Computed values

Formula  System  Theory  Remark  Isotropic ²⁷Al HFCC [MHz]  b(²⁷Al) = (A_∥ − A_iso)/2 [MHz]
alpha-aluminum(III) oxide  oxygen-site chlorine next to aluminum-site calcium, charge +1, spin 1/2, about C1 symmetry, nucleus: Al with 6 O at 1.80 to 2.04 Å, 2.01 Å from the atom with the most spin  HSE06  the isotropic part lacks core polarization  -13.6  0.62
hexagonal germanium(IV) oxide  oxygen vacancy defect next to germanium-site aluminum, charge 0, spin 1/2, about C1 symmetry, nucleus: Al with 4 O at 1.69 to 1.97 Å, part of the defect, 4.35 Å from the atom with the most spin  HSE06  the isotropic part lacks core polarization  -0.23  0.30
aluminium nitride  aluminum-site molybdenum, charge +1, spin 1, about C3v symmetry, nucleus: Al with 4 N at 1.86 to 1.92 Å, 3.0 Å from the atom with the most spin, mean of 3 alike  DD-PBE0 on HSE06 geometries  the isotropic part lacks core polarization  15.4  1.04